Crystal & Symmetry & System & Method & Remark & Result \\
\hline
Ba3Ir4Ge4 & I-42m & Co substituting for Ir, 1 in 12 & r2SCAN meta-GGA & - & energy of substitution 1.1 eV \\
Ru$_2$NiCuAl$_2$ & P4mm, tetragonal & neutral missing Al atom (V$_{\mathrm{Al}}$) (14-fold site), 24 atoms per supercell, pure elements as reference & BEEF-vdW & doubtful: it includes the strain energy of another functional's geometry & E$_{form}$ 3.5 eV \\
GeSi2 & P-4m2 & neutral Si vacancy (site 3 of 5), 48-atom cell, Si-rich & DFT-LDA & doubtful: it includes the strain energy of another functional's geometry & E$_{form}$ 3.2 eV \\
TiV$_2$NiSi$_2$ & R$\bar{3}$m, rhombohedral & - & SevenNet-l3i5 (machine-learned potential) & - & lowest ω$_{opt}$(Γ) (< 0 if imaginary) 153.4 cm⁻¹ \\
GaAlS2Se & Cm & neutral Ga-on-Al antisite, 30-atom cell & r2SCAN+D3(BJ)-ATM & - & theoretical max. energy gap near E$_F$ 2.283 eV; theoretical energy gap between occupied and unoccupied states 2.283 eV \\
Zr$_2$CoGe & P2$_1$/m, monoclinic & - & MACE-MPA-0 (machine-learned potential) & - & bulk elastic modulus 124 GPa \\
TiSi$_2$C$_3$ & P3m1, trigonal & substitutional Zr on the Ti site (Zr$_{\mathrm{Ti}}$), 1 in every 9 substituted & DFT (PBEsol) & - & theoretical max. energy gap near E$_F$ 1.044 eV; theoretical energy gap between occupied and unoccupied states 1.044 eV \\
Ti$_2$Ge & P$\bar{6}$2m, hexagonal & (10$\bar{1}$0) surface plane, film thickness 6.0 Å & DFT (PBEsol) & - & density of electronic states g(E) within roughly 0.2 eV on either side of the Fermi level 1.690 states/eV per atom \\
WPd4Au & Pmmm & (110) surface, 9.1 Å film & HSE06 hybrid DFT & - & theoretical band gap 0.0 eV \\
K$_2$ScBiTe$_4$ & P2/m, monoclinic & substitutional Se on the Te site (Se$_{\mathrm{Te}}$) (next to 2 Bi, 3 K and 1 Sc), 1 in every 16 substituted & PET-MAD-S 1.6 (machine-learned potential) & - & energy of substitution -0.4 eV \\
AuCu$_4$ & I4/m, tetragonal & (1 1 0) surface plane, film thickness 4.1 Å & r2SCAN+SOC & - & workfunction 4.3 eV \\
CsCl$_2$ & I4/mmm, tetragonal & neutral H interstitial (H$_{\mathrm{i}}$), periodic cell with 30 atoms & r2SCAN meta-GGA & - & largest displacement of a host atom 0.031 Å \\
AgAsO$_3$ & C2/m, monoclinic & (1 1 0) surface plane, film thickness 12.2 Å & HISS & - & theoretical direct gap E$_g$,dir 3.101 eV \\
CoSn & - & slab cut parallel to the (10$\bar{1}$0) plane, approx. thickness 10 Å, Pb instead of the outermost Sn & r2SCAN meta-GGA & - & density of electronic states g(E) within roughly 0.2 eV on either side of the Fermi level 0.725 states/eV per atom; spin polarization near E$_F$ -29.68 %; maximum atom-resolved spin moment 1.660 μB \\
LaYAgZn & F$\bar{4}$3m, cubic & substitutional Li on the Ag site (Li$_{\mathrm{Ag}}$), 1 in every 8 substituted & r2SCAN+rVV10 & doubtful: it includes the strain energy of another functional's geometry & energy of substitution 0.6 eV \\
NaPbIrH6 & F-43m & (110) surface, 7.8 Å film & DFT (PBEsol) & - & CBM depth below vacuum 2.9 eV \\